First-principles data

We ran LAK on r2SCAN geometries on a Ga atom (neighbours O at 1.86, 1.92, 1.92, 1.94 and 2.03 Å; nearest metal Ga at 2.83 Å; 7.41 Å from the defect) at an O vacancy (charge +1; the missing O was bonded to 4 Ga; nearest metals Ga at 1.8 Å, Ga at 2.0 Å, Ga at 2.2 Å, Ga at 2.4 Å and Ga at 3.0 Å) in amorphous Ga-Zn-O with Ga:Zn = 5:1 (remark: a learned potential made the glass; this form is never the stable one in HSE06) and found that its local s spin magnetization inside the PAW sphere is 0.003 electrons, its p-projected spin density integrated over the atomic PAW sphere is 0.002 electrons and its local d spin magnetization in the PAW sphere is 0.001 electrons. We ran r2SCAN+rVV10 on the reaction Si-N + H2S → Si-SH + H-N of one molecule with one Si-N bond in Si2N2O glass (at one 1.87 Å bond picked for a low transition state and for a low product, with the attacked Si bonded to 1 O and 3 N, and the leaving N to 3 Si at angles of 89° and 153° to the bond, with the molecule beside it, before it reacts) (remark: a learned potential made the glass) and found that its separation between the Si under attack and the departing N is 1.88 angstrom, its internuclear distance r between the attacked silicon and the sulfur of the attacking molecule is 3.82 angstrom, its distance between the S of the molecule and the transferred H is 1.33 angstrom and its d(N_leaving–H_transferred) is 3.98 angstrom.